Computed values

r2SCAN on HSE06 geometries run on sapphire (alumina), Y_Al center, charge +1, spin 1/2, about C1 symmetry, nucleus: Al with 6 O at 1.84 to 1.96 Å, 1.94 Å from the atom with the most spin finished: quadrupole coupling eQVzz/h of ²⁷Al = 3.07 MHz, net spin on the atom (in its Voronoi cell) = -0.002 electrons